compound	space group	case	theory	result
Au$_3$Cu$_2$	I4/mmm, no. 139	(110) surface, 4.0 Å film	r²SCAN	mean distance to the nearest neighbour 2.602 Å; distance between the film's outermost nuclei 2.129 Å; shortest distance between two atoms 2.598 Å
Y$_2$ScAu	Imm2, no. 44	(100) surface, 3.6 Å film	r²SCAN	mean distance to the nearest neighbour 2.827 Å; distance between the film's outermost nuclei 2.209 Å; shortest distance between two atoms 2.731 Å
CoCuInBi	Pmc2$_1$, no. 26	(110) surface, 9.7 Å film	GGA-PBEsol	mean distance to the nearest neighbour 2.546 Å; distance between the film's outermost nuclei 8.882 Å; shortest distance between two atoms 2.465 Å
Sc$_4$Co$_2$Cu	R$\bar{3}$m, no. 166	(0001) surface, 14.1 Å film	r²SCAN	mean distance to the nearest neighbour 2.656 Å; distance between the film's outermost nuclei 12.57 Å; shortest distance between two atoms 2.635 Å
AgGa$_3$Al	P6$_3$mc, no. 186	(10$\bar{1}$0) surface, 7.7 Å film	GGA-PBEsol	mean distance to the nearest neighbour 2.702 Å; distance between the film's outermost nuclei 7.098 Å; shortest distance between two atoms 2.635 Å
ZrGe$_3$	-	(001) film, about 10 Å thick, with Y for the outermost Zr	GGA-PBEsol	mean distance to the nearest neighbour 2.591 Å; height between the outermost atoms 7.892 Å; distance from a replaced site to the nearest atom of the rest of the film 2.880 Å
Rb$_2$Si$_2$Se$_5$	C2/c, no. 15	(010) surface, 8.0 Å film	GGA-PBEsol	mean distance to the nearest neighbour 2.494 Å; distance between the film's outermost nuclei 7.119 Å; shortest distance between two atoms 2.175 Å
TiRuCoAl	F$\bar{4}$3m, no. 216	(110) surface, 4.2 Å film	r²SCAN	mean distance to the nearest neighbour 2.398 Å; distance between the film's outermost nuclei 2.181 Å; shortest distance between two atoms 2.347 Å
Ti$_2$Se	C2/m, no. 12	(100) surface, 6.9 Å film	r²SCAN	mean distance to the nearest neighbour 2.599 Å; distance between the film's outermost nuclei 4.791 Å; shortest distance between two atoms 2.548 Å
RhPt	R-3m	(10-11) surface, 9.4 Å film	r²SCAN	mean distance to the nearest neighbour 2.662 Å; distance between the film's outermost nuclei 8.598 Å; shortest distance between two atoms 2.605 Å
ordered HfSSe$_{0.6}$Te$_{0.4}$	Cm, no. 8	sheet, 1 layer	HSE06+D3	mean distance to the nearest neighbour 2.600 Å; height between the outermost atoms 3.425 Å; lattice constant a 3.730 Å; lattice constant b 32.19 Å
Nb$_4$O$_5$	P4$_2$/nmc, no. 137	(001) surface, 4.8 Å film	r²SCAN	mean distance to the nearest neighbour 2.014 Å; distance between the film's outermost nuclei 3.855 Å; shortest distance between two atoms 1.985 Å
Ti$_2$Pd$_2$InBi	I$\bar{4}$2d, no. 122	(110) surface, 4.4 Å film	r²SCAN	mean distance to the nearest neighbour 2.563 Å; distance between the film's outermost nuclei 2.844 Å; shortest distance between two atoms 2.430 Å
YHg$_3$	P6$_3$/mmc, no. 194	(0001) surface, 9.7 Å film	r²SCAN	mean distance to the nearest neighbour 3.084 Å; distance between the film's outermost nuclei 7.691 Å; shortest distance between two atoms 3.049 Å
Ta7Cr6	R-3m	(10-11) surface, 4.2 Å film	r²SCAN	mean distance to the nearest neighbour 2.385 Å; distance between the film's outermost nuclei 3.252 Å; shortest distance between two atoms 2.130 Å
Ba$_9$In$_4$	I4/m, no. 87	(101) surface, 5.4 Å film	r²SCAN	mean distance to the nearest neighbour 3.610 Å; distance between the film's outermost nuclei 3.924 Å; shortest distance between two atoms 3.576 Å